Computed values

[r²SCAN+rVV10] CrGeOS (Imm2): Drude plasma frequency = 3.07 eV, rms Fermi velocity ⟨v_F²⟩^(1/2) = 4.10 ×10⁵ m/s, figure of merit ρ_0λ = 24.3 ×10⁻¹⁶ Ω m², minimum plasma energy ħω_p = 1.14 eV, highest plasma frequency ω_p in any direction = 4.73 eV, ρλ product along the best axis = 11.6 ×10⁻¹⁶ Ω m²
[r²SCAN+rVV10] C8H20Br2CoO6 (P-1): shear modulus of elasticity = 9.3 GPa, Young's modulus = 23.1 GPa, Poisson's ratio (μ) = 0.25, calculated density = 2.08 g/cc, bulk modulus under hydrostatic loading = 13.1 GPa, Ranganathan–Ostoja-Starzewski anisotropy index = 1.8
[r²SCAN+rVV10 shifted to the HSE06 gap] PbHgPaBr6 (P-31c): refractive index at 589 nm (E ⊥ c) = 1.99, refractive index n_c at 589 nm = 1.94
[r²SCAN] Y8CuAl3 (P63mc): worst-axis ρ_0λ = 44.4 ×10⁻¹⁶ Ω m²